First-principles data

| Crystal | Symmetry | System | Theory | Remark | Result |
|---|---|---|---|---|---|
| Rh4PdGa5 | P4/mmm | - | PET-OMat-S (machine-learned potential) | without LO-TO splitting | highest zone-center phonon 227 cm⁻¹ |
| (11-20)-oriented BaVAsO6 surface | P312 | 10.0 Å thick | SCAN | - | ionization energy 7.6 eV |
| (101)-oriented PdAuAl4 surface | P4/mmm | 10.3 Å thick | optB88-vdW | - | density of states within about 0.2 eV of the Fermi level 0.392 states/eV per atom |
| (11-20)-oriented MgCd3STe3 surface | P3m1 | 8.9 Å thick | HSE | - | mean distance to the nearest neighbour 2.652 Å; distance between the film's outermost nuclei 7.519 Å; shortest distance between two atoms 2.387 Å |
| (100)-oriented CdSnZn2Te4 surface | I-4 | 13.0 Å thick | PET-OMat-S (machine-learned potential) | doubtful: the cells may differ in a second way, such as a distortion that only some of them made, so their differences needn't come from the stated change | surface energy 0.3 J/m² |
| Co2Hf3Si4 | C2/m | neutral Co vacancy, 27 atoms per supercell, pure elements as reference | OFR2 | doubtful: it includes the strain energy of another functional's geometry | formation energy 1.4 eV |
| Ge5Si2 | Cm | neutral Si vacancy (site 1 of 4), 42-atom cell, Ge-rich | DFT-LDA | doubtful: it includes the strain energy of another functional's geometry | formation energy 2.9 eV |
| CaLa2CoO6 | R-3 | neutral La vacancy, 30 atoms per supercell, pure elements as reference | GGA-PBEsol | - | formation energy 10.4 eV |
| HfCuGe2 | P4/nmm | (100) surface, 9.4 Å film | vdW-DF-cx | - | density of states within about 0.2 eV of the Fermi level 0.510 states/eV per atom |
| Pd3Ni | P4/mmm | neutral Ni-on-Pd antisite (next to 4 Ni and 8 Pd), 32-atom cell, Pd-rich | PET-OMat-S (machine-learned potential) | - | formation energy 0.2 eV |
| MgZr2 | C2/m | - | r²SCAN | - | density of states within about 0.2 eV of the Fermi level 0.532 states/eV per atom; mean Fermi velocity 4.282 10⁵ m/s |
| (010)-oriented Sr2PdAuIn4 surface | Amm2 | 11.4 Å thick | BEEF-vdW | - | work function 3.7 eV |
| Ge5Si11 | Cm | neutral Si vacancy (site 3 of 11), 32-atom supercell, Ge-rich conditions | r²SCAN | doubtful: a label or description may not fit the structure that was computed | formation energy 2.9 eV |
| Ga4N3P | R3m | neutral Ga vacancy (site 2 of 4), supercell of 32 atoms | GGA-PBEsol | - | density of states within about 0.4 eV of the Fermi level 0.200 states/eV per atom |
| La5Cu4Zn | P4/mmm | (101) surface, 3.5 Å film | r2SCAN+rVV10 | - | work function 2.8 eV |
| TiNbSi2As2 | P4mm | Mo substituting for Ti, 1 in 4 | HSE | - | density of states within about 0.4 eV of the Fermi level 0.216 states/eV per atom |